Calculated properties

PBEsol run on CsCl-type TmCd (Pm-3m) finished: magnetization M = 0.64 μ_B/atom
HSE06 run on (10-10)-oriented hexagonal Ti2PtAl3 surface (P6_3/mmc), slab thickness = 13.4 Å finished: magnetization M = 0.44 μ_B/atom
HLE16 run on (11-20)-oriented trigonal RbGeVCl6 surface (P312), slab thickness = 13.0 Å finished: magnetization M = 0.22 μ_B/atom
HSE06 run on (110)-oriented monoclinic Rb2MnCu2Te4 surface (C2/m), slab thickness = 7.6 Å finished: magnetization M = 0.33 μ_B/atom
r²SCAN run on (10-10)-oriented hexagonal EuHgPb surface (P6_3mc), slab thickness = 4.3 Å finished: magnetization M = 2.46 μ_B/atom
r²SCAN run on Fe5Co3NiPd (Cm) finished: magnetization M = 2.17 μ_B/atom
HSEsol run on NaCoF3 (Pnma), (100) surface, 11.2 Å film (remark: not the ground state) finished: magnetization M = 0.60 μ_B/atom
HISS run on (001)-oriented monoclinic Al2V2O7 surface (C2/c), slab thickness = 9.7 Å finished: magnetization M = 0.18 μ_B/atom
HSE06 run on (101)-oriented alpha″-Fe8N surface, slab thickness = 4.1 Å finished: magnetization M = 2.69 μ_B/atom
r²SCAN run on Hf2CoNi6, (001) film, about 12 Å thick (on the ordered crystal's own axes) finished: magnetization M = 0.25 μ_B/atom
PBEsol run on Co2CuAl2 (Fmmm) finished: magnetization M = 0.46 μ_B/atom
r2SCAN+rVV10 run on (11-20)-oriented trigonal CsYMnBr6 surface (P312), slab thickness = 7.0 Å finished: magnetization M = 0.56 μ_B/atom